[DFT-LDA] Tl₉ScY₂ (No. 164) (remark: doubtful: it includes the strain energy of another functional's geometry): E_form = -0.3 eV atom⁻¹
[r²SCAN] ZnHgCdSe₃ (No. 156), (11-20) surface plane, 10.5 Å thick: CBM depth below vacuum = 4.4 eV
[GGA-PBEsol] InCsTe₃ (No. 14), (010) surface plane, 19.9 Å thick: CBM depth below vacuum = 3.2 eV
[PET-OMat-S (machine-learned potential)] GaScN₂ (No. 166), neutral point defect Sc_{Ga}, 28-atom cell, μi = μi(pure element): formation energy = -3.7 eV